Calculated properties

Compound  Space group  System  Functional  Remark  Result
wurtzite CdTe  P63mc  +0.5% uniaxial strain along [0001]  HSE06 hybrid DFT  -  mean transverse strain -0.141 %
Ge1 Mn5  #164  -  PET-OMat-S (machine-learned potential)  -  shear modulus (Hill average) 69.35 GPa; Young's modulus (Hill average) 178.9 GPa; elastic constant C11 283.7 GPa; elastic constant C12 98.09 GPa; elastic constant C13 62.89 GPa; elastic constant C33 266.3 GPa
Al3 Pd2 Y1  #191  -  DFT-LDA  -  volume 16.8 Å³/atom
As1 B4 P2 Sb1  #115  -  r2SCAN meta-GGA  -  transverse speed of sound in a polycrystal 5.412 km/s; elastic Debye temperature 740.4 K
Au1 Ba2 N1  #166  -  PET-MAD-S 1.6 (machine-learned potential)  -  formation energy -0.70 eV/atom
Ca1 Cl2 N2  #12  (001)-plane biaxial strain: +1.6%  rVV10  -  lowest optical phonon at the zone centre (negative if imaginary) 38.11 cm⁻¹
Al4 As2 In1 Sb3  #8  -  r2SCAN meta-GGA  -  electron effective mass 0.27 m_e
Ga2 In1 Si1  #47  -  DFT (PBEsol)  without LO-TO splitting  highest zone-center phonon 201 cm-1